Computed values

Compound & Symmetry & System & expt. & Functional & Remark & Result \\
\hline
rutile tin(IV) oxide & P4$_{2}$/mnm & substitutional Rh impurity at the Sn site (Rh$_{\mathrm{Sn}}$), 1 in 16 & - & HSE06 & - & lattice constant a 4.737 Å; lattice constant c 3.185 Å; mean distance from the doped site to its 6 nearest neighbours 1.991 Å; change in volume per atom -0.875 % \\
monoclinic MnTiO$_{4}$ & P2$_{1}$/c & - & - & r2SCAN+rVV10 & - & largest spin moment on one atom 2.553 μB \\
orthorhombic TiHfGe$_{2}$O$_{8}$ & Pmmm & substitutional S impurity at the O site (S$_{\mathrm{O}}$) (next to 1 Ge and 2 Ti), 6.25% S & - & HSE06 & - & lattice constant a 3.001 Å; lattice constant b 6.683 Å; lattice constant c 6.526 Å; mean distance from the doped site to its 3 nearest neighbours 2.225 Å; change in volume per atom 4.900 % \\
L12 CuAu$_{3}$ & - & - & CuAu3 (phase not stated): formation enthalpy = -16.1 kJ/mol (298 K) & SevenNet-0 (machine-learned potential) & - & formation energy -0.01 eV per atom \\
orthorhombic TiTaZr$_{2}$O$_{8}$ & C222 & - & - & SevenNet-l3i5 (machine-learned potential) & - & volume 13.8 Å³ per atom \\
triclinic MnMgBr$_{6}$ & P-1 & - & - & r²SCAN & - & hole mass (harmonic mean over directions) 0.763 m_e; largest spin moment on one atom 3.336 μB \\
monoclinic Au$_{7}$Pd$_{3}$ & C2/m & substitutional Pt impurity at the Au site (Pt$_{\mathrm{Au}}$) (site 3 of 4), 7.14% Pt & - & LDA & - & density of states within about 0.4 eV of the Fermi level 0.496 states/eV per atom \\
hexagonal PdCaO$_{3}$ & P6$_{3}$22 & neutral vacant O site (Va$_{\mathrm{O}}$), 30-atom cell, from the pure elements & - & HSE06 & doubtful: it includes the strain energy of another functional's geometry & formation energy 2.09 eV \\